r2SCAN+rVV10 run on Bi14Cd8Ba11 (space group C2/m, no. 12) finished: average volume per atom = 36.0 Å^3/atom
DFT-r2SCAN run on Sc6CS3 (space group P2_1/c, no. 14) finished: average volume per atom = 17.7 Å^3/atom
DFT-r2SCAN run on Rh8Bi8O27 (space group R3m, no. 160) finished: average volume per atom = 12.4 Å^3/atom
DFT-r2SCAN run on PbCaRb2F6 (space group Fm-3m, no. 225) finished: average volume per atom = 19.8 Å^3/atom